Computed values

At the DFT (r2SCAN) level, a single N-for-O substitution in amorphous-phase InGaZnO4 (O site originally coordinated by Ga (1.82 Å) and two In (2.10 and 2.11 Å)) (remark: a learned potential made the glass; not checked against measurements, and a related check on crystals missed; a single hole may be bound too weakly; one site in one model; in a larger cell the conduction band may take its electrons) shows a (0/-1) charge transition level below the CBM of -0.18 eV and a (0/-1) charge transition level above the VBM of 1.43 eV.
According to LAK on r2SCAN geometries, an O atom (bonded to 4 Zn; 3.01 Å from the defect) at an O vacancy (charge 0; the missing O was bonded to 1 Ga and 3 Zn; nearest metals Zn at 1.3 Å, Zn at 1.6 Å, Zn at 1.8 Å, Ga at 2.3 Å and Zn at 3.3 Å) in amorphous Ga-Zn-O with Ga:Zn = 1:5 (remark: such values missed their lab check; a learned potential made the glass) has a ¹⁷O quadrupolar coupling constant C_Q of 1.77 MHz.
At the PBEsol on HSE06 geometries level, interstitial H (charge -1; 0.8 Å into the amorphous SiO2 from the interface; nearest its centre are H at 0.0 Å, Si at 1.5 Å and O at 2.2 Å) in a stack of monoclinic HfO2(001) on amorphous SiO2 (remark: atoms' shifts narrowly missed their lab check; one small model of the interface) shows an initial-state contribution to the defect-induced Si 2p binding-energy shift of an atom 1.5 Å from the defect's center of -0.76 eV, an initial-state contribution to the defect-induced O 1s binding-energy shift of an atom 2.2 Å from the defect's center of -0.82 eV, an initial-state O 1s BE shift due to the defect for the atom with the lower of 2 distinct values 2.3 Å from its center of -0.74 eV, an initial-state ΔBE(O 1s) due to the defect (single atom, higher ΔBE of 2 site types 2.3 Å from defect center) of -0.46 eV, an initial-state contribution to the defect-induced O 1s binding-energy shift of an atom 2.4 Å from the defect's center of -1.18 eV and an initial-state contribution to the defect-induced Hf 4f binding-energy shift of an atom 2.4 Å from the defect's center of -0.33 eV.
At the LDA on r2SCAN+rVV10 geometries level, a Pbcn HfO2 (111) slab in vacuum (3 cation layers) (orientation given in the axes of a 4.9 × 5.7 × 5.2 Å cell, both faces clean) (remark: not checked against measurements; it may have no barrier to the lower form; only metastable) shows a surface energy (mean of both faces) of 1.56 J/m^2, an energy difference E − Em (m: bulk monoclinic P21/c phase) of 963.9 meV per cation and a size of the vacuum-level shift from one face to the other of 0.00 eV.
According to ωB97M-V//ωB97X-D3(BJ), the gas-phase dissociation n-C3F7I⁻ → CF3CF2CFI⁻ + F (parent molecule: heptafluoro-1-iodopropane) (remark: not checked against measurements) has a dissociation energy at 0 K of 3.93 eV.
According to HSE06//r2SCAN+rVV10, the removal of one surface atom as SiCl4(g) on rearranged amorphous SiO2 with free OH groups after adsorption of 4.1 HCl/nm² (surface area of 1.45 nm² per cell) (remark: not checked against measurements; a rebuilt layer, which a real surface needn't reach; an upper bound; one patch of a glass that a learned potential made) has a ΔE_removal at the most favorable site found, with any ligands drawn from the surface of 5.42 eV.
At the r2SCAN ΔSCF on r2SCAN+rVV10 geometries level, a surface Zn atom (bonded to 4 O; 1.3 Å below the adsorbate-free surface's top heavy atom; one of 3 alike) beside the adsorbed product of the step O-ZnEt* + O3 → O-Zn(CH2CH2-OOOH)* (earlier: ZnEt2 binds at O-H and loses Et as C2H6) on hydroxylated wurtzite ZnO(0001), with 5.6 bridging OH per nm² (coverage 0.92 per nm²) (remark: its lab check passed, but had no case like this; the slab has an unscreened polarization field; the slab's own field lowers the top's lines by roughly 0.2 eV against the substrate's; the product may have lower forms) shows a Zn 2p3/2 binding energy shift relative to the substrate peak of 0.32 eV and a Zn 2p3/2 BE shift from the substrate line (initial-state part only) of 0.22 eV.
At the transition-state theory on rev-vdW-DF2//r2SCAN+rVV10 level, the reaction Mo(C6H6)2 → C12H11Mo* + H* (by C-H scission) on clean Pt(111) surface (at a gas pressure of 10 Pa, in a 1.07 nm² simulation cell) (remark: this method missed its lab check on sticking probabilities; crowded by its periodic images; its electronic state is in doubt) shows a log10 of the rate constant of the reverse reaction in s⁻¹ at 250 °C of 4.6 and a log10 of the reactive sticking probability at 250 °C of 0.0.